Calculated properties

Formula; System; Functional; Remark; Result
GaN(0001) surface precovered with 3/4 ML OH and 1/4 ML H2O atop Ga, with 1.0 HCl per nm² then adsorbed; removal of one surface atom as NH3(g), 1.05 nm² surface cell; HSE06//r2SCAN+rVV10; "not checked against measurements; an upper bound; the polar slab has an unscreened field; the starting surface has a lower form"; minimum removal energy over the sites sampled, any ligands coming from the surface 1.24 eV
regular Al-O bond near the interface of Al2O3 on GaN(0001); 1.6 Å into the amorphous Al2O3 from interface 1, the Ga face, (0001), of GaN against Al2O3, total charge 0, reaction: Al-O + H2O → Al-OH + H-O; HSE06 + transition-state theory with a kT/h prefactor; "one path at one site in one model; the bonds that change differ from those named; more than one step, with one saddle converged; not checked against measurements"; "base-10 logarithm of the zero-point-corrected forward rate in s⁻¹ at 125 °C 0.1; base-10 logarithm of the zero-point-corrected forward rate in s⁻¹ at 400 °C 5.6; log10 of the ZPE-corrected reverse rate constant in s⁻¹ at 125 °C 6.1; log10 of the ZPE-corrected reverse rate constant in s⁻¹ at 400 °C 9.1"